Simulation summary

PtLiSi [No. 216] (ε_biax = +3% in the (001) plane) was studied in DFT (PBEsol), where its lowest optical phonon frequency at Γ (imaginary shown as negative) equals 247.6 cm^-1. Ge3Si5C4 [No. 156] was studied in PET-OMat-S (machine-learned potential), where its lowest optical phonon frequency at Γ (imaginary shown as negative) equals 23.87 cm^-1. Within GFN1-xTB (tight binding), Bi3AsSeTe5 [Cm] is found to have a lowest optical phonon frequency at Γ (imaginary shown as negative) of -34.93 cm^-1. Within SevenNet-l3i5 (machine-learned potential), HfWFe2 [No. 123] is found to have a lowest optical phonon frequency at Γ (imaginary shown as negative) of 63.91 cm^-1. Within MACE-MPA-0 (machine-learned potential), ZrCoAs [No. 216] is found to have a lowest optical phonon frequency at Γ (imaginary shown as negative) of 212.8 cm^-1. Sr3Ti2PbO9 [P4/mmm] was studied in MACE-MPA-0 (machine-learned potential), where its lowest optical phonon frequency at Γ (imaginary shown as negative) equals -216.5 cm^-1. CdZnSeTe [No. 25] was studied in Stillinger-Weber (force field), where its lowest optical phonon frequency at Γ (imaginary shown as negative) equals 97.14 cm^-1. Within DFT (PBEsol), CaSnTi2O6 [No. 99] is found to have a lowest optical phonon frequency at Γ (imaginary shown as negative) of -50.92 cm^-1 and an average ε∞ of 6.190.